Crystal; Symmetry; Case; Method; Remark; Result
hexagonal gallium nitride; -; complex formed by lithium substituting for gallium and germanium substituting for gallium, charge +1, spin 1, about C1 symmetry, nucleus: Ga with 4 N at 1.92 to 1.95 Å, 3.88 Å from the atom with the most spin; PBEsol on HSE06 geometries; -; "quadrupole coupling eQVzz/h of ⁶⁹Ga 9.17 MHz; net spin on the atom (in its Voronoi cell) -0.002 electrons"
reaction MoCp(CO)2(NO)* → Mo(CO)2(NO)* + (Cp)* on Mo(110) precovered with 6.8 O per nm²; -; simulation cell of 1.75 nm² in the surface plane; r2SCAN+rVV10//rev-vdW-DF2; "the same calculation in rev-vdW-DF2 missed its lab check on clean surfaces' barriers; an adsorbed state may be short-lived; DFT didn't follow the whole path; the saddle is mainly another motion than the bond's breaking"; activation barrier from the adsorbed reactant 3.64 eV
NH3* → NH2* + H* on the Sc/Si-terminated ScSi(010) surface (lattice constants c < a < b); -; -; optB88-vdW//rev-vdW-DF2; not checked against measurements; reaction energy (each species adsorbed separately) -0.84 eV
reaction Ir(EtCp)(chd)* → Ir(EtCp)* + chd* on Ir(211) precovered with 7.7 CO per nm²; -; 1.82 nm² cell, chd: 1,3-cyclohexadiene; optB88-vdW//rev-vdW-DF2; "the same calculation in rev-vdW-DF2 missed its lab check on clean surfaces' barriers; the barrier may be far too high, as the path may not begin at the reactant's lowest pose; the saddle has no imaginary mode on a rigid slab; the clean surface's value is doubtful"; energy of the transition state less that on the clean surface, both relative to the gas 3.32 eV
antipolar orthorhombic (Pbca) ZrO2 with Al on 3.12% of the cation sites and V on 3.12% of the cation sites; -; stress-free, one quasi-random Zr30AlVO64 cell; PBEsol; not checked against measurements; energy relative to the polar Pca21 phase 0.5 meV per formula unit
a-SiO2 (4.1 OH/nm²); -; "band of the O-H stretch of weakly hydrogen-bonded OH bonded to Si (mixed with the O-H stretch of hydrogen-bonded OH bonded to Si; one mode per cell) at the reacting site before the step O-H* + O-Si(nPr)Cl2* → (O)2Si(nPr)Cl* + HCl (earlier: Si(nPr)Cl3 binds at O-H and loses Cl as HCl), lateral cell size 1.5 nm²"; PBEsol; one small patch, and a learned potential made the glass; mean length of the stretching bonds 0.980 Å
titanium disilicide (TiSi2); Cmcm; vacancy-mediated migration of iron, on the Ti site, paired with a V_Ti, axes a < c < b; PBEsol on r2SCAN geometries; "not checked against measurements; an upper bound; activation energies built on it missed their lab check"; "migration barrier (along [100]) 4.02 eV; upper bound on the migration barrier (within the (010) plane) 4.44 eV; top of the highest hop in which the guest moves (above the lowest guest-vacancy pair) 3.01 eV"
amorphous oxide of In and Zn in the atomic ratio 5:1; -; "O atom (bonded to 3 In and 1 Zn; 3.93 Å from the defect) at interstitial H (charge -1; as H on metal; nearest metals In at 1.9 Å, In at 2.0 Å, In at 2.9 Å, Zn at 3.1 Å and Zn at 3.4 Å)"; r2SCAN; "such values missed their lab check; a learned potential made the glass; usually not the lowest form at this charge"; "quadrupole coupling C_Q of ¹⁷O -2.46 MHz; field-gradient asymmetry η 0.64"